According to PET-OMat-S (machine-learned potential), B11 TiAu (P4/nmm) (uniaxial strain ∥ [001]: +2.4%) has a min. optical phonon freq. at Γ (imag. as negative) of 90.83 1/cm.

According to PBEsol, MgMnSn (P4/nmm) has an E_form of 0.0 eV per atom.

At the vdW-DF-cx level, roquesite (copper indium disulfide) (-1.5% (001) biaxial strain) shows an energy relative to the unstrained structure of 2.127 meV/atom and an average in-plane stress (tensile positive) of -1.082 GPa.

At the rVV10 level, RhAl3 (Pm-3n) shows an E_form of -0.6 eV per atom.

According to r²SCAN+rVV10, Sn2Ge2STe3 (Pm) has a cell volume per atom of 29 Å3/atom.

At the r2SCAN level, BaCa3Te4 (Cmmm) shows an E_form of -1.9 eV per atom.

At the PBEsol level, Na4Ni5Pd (Cm) shows a cell volume per atom of 17 Å3/atom.

According to LDA+SOC, CaMgSbH (P4/nmm) has a min. optical phonon freq. at Γ (imag. as negative) of 92.76 1/cm.

At the r2SCAN level, Mn3Pt (P63/mmc) (cell parameters taken from Mn3Pb) shows a min. optical phonon freq. at Γ (imag. as negative) of -62.79 1/cm.

According to LDA, BeMg3SeTe2S (Cm) has a mean clamped-ion dielectric constant of 5.690 and a mean long-wavelength refractive index of 2.385.

According to PBEsol, Mg4PdAg (P4/mmm) has a density of electronic states g(E) within roughly 0.2 eV on either side of the Fermi level of 0.344 states/eV per atom, an isotropically averaged Drude plasma energy of 7.290 eV, a basal-plane Drude plasma energy ħω_p of 7.359 eV, a Drude plasma frequency for light polarized along c of 7.150 eV, a bulk resistivity × MFP, directional mean of 10.09 10⁻¹⁶ Ω m² and a ρλ perpendicular to the c-axis of 9.686 10⁻¹⁶ Ω m².

At the HISS level, FeIr7 (Fm-3m) (pressurized to 5 GPa) (remark: not the ground state) shows a calculated bandgap of 0.0 eV.